Computed values

formula	symmetry	case	experimental value	method	remark	result
monoclinic Be$_2$Zn$_3$Se$_2$Te$_3$	Cm, no. 8	-	-	GGA-PBE	-	hole mass (harmonic mean over directions) 0.279 m_e
rhombohedral Zr$_3$N$_2$	R$\bar{3}$c, no. 167	(0001) face, 7.9-Å-thick slab	-	GGA-PBE	-	surface energy 2.3 J/m2
HfO2	-	(100) film, about 9 Å thick, with Zr for the outermost Hf	-	GGA-PBE	-	ionization energy 5.0 eV
rhombohedral Cd$_2$Zn$_2$SeTe$_3$	R3m, no. 160	(11$\bar{2}$0) face, 6.7-Å-thick slab	-	GGA-PBE	-	electron affinity 3.8 eV
TaMoSe4	Cm	-	-	LDA	-	density of states within about 0.2 eV of the Fermi level 0.538 states/eV per atom
monoclinic MgH$_4$ZnO$_4$	P2/m, no. 10	-	-	PBE+D3(BJ)	-	lattice constant a 4.571 Å; lattice constant b 3.183 Å; lattice constant c 5.508 Å; density 3.268 g/cm³; mean distance to the nearest neighbour 1.200 Å; β of the conventional cell 90.07 °
rhombohedral AlCu	R$\bar{3}$m, no. 166	-	-	r²SCAN	-	density of states within about 0.4 eV of the Fermi level 0.306 states/eV per atom
tetragonal ScSbO$_4$	I$\bar{4}$, no. 82	-	-	PBE0	-	calculated widest gap near the Fermi level 6.197 eV; calculated gap between filled and empty levels 6.197 eV
trigonal ZrSSe	P3m1, no. 156	isolated sheet, 2 ML	-	LDA	doubtful	electron affinity 5.5 eV
Ni2SiGe	Pmc21	(010) surface, 5.6 Å film	-	GGA-PBE	doubtful: it includes the strain energy of another functional's geometry	surface energy 2.1 J/m2
tetragonal HfZrC$_2$	P4/mmm, no. 123	-	-	SevenNet-l3i5 (machine-learned potential)	-	volume 13 Å³/atom
Si	-	(1 1 0) face, H-terminated 15.5 Å slab	bulk Si (diamond structure, Fd-3m): band gap = 1.1 eV (0 K)	r²SCAN	-	calculated band gap 1.1 eV
InSb	-	(1 1 0) face, 11.4-Å-thick slab	ionisation energy = 4.77 eV (single crystal, (110) face, photoelectric threshold)	HSE	-	ionization energy 4.9 eV
monoclinic Pt$_2$TiAl$_6$	C2/m, no. 12	Pb$_\text{Al}$ center (4-fold site), site fraction 1/24	-	GGA-PBEsol	-	density of states within about 0.4 eV of the Fermi level 0.617 states/eV per atom
monoclinic Cd$_3$Ga$_2$GeO$_8$	Cm, no. 8	-	-	r²SCAN	doubtful: it includes the strain energy of another functional's geometry	formation energy -1.6 eV/atom
LiSrSbS3	P21/c	Ni substituting for Li, 1 in 4	-	PBE0	doubtful	calculated widest gap near the Fermi level 2.333 eV